When trigonal CdZn3S3Se in P3m1, no. 156 ((0001)-plane biaxial strain: +3%) is calculated with PBE0@PBE, the calculated min. direct gap is 3.171 eV.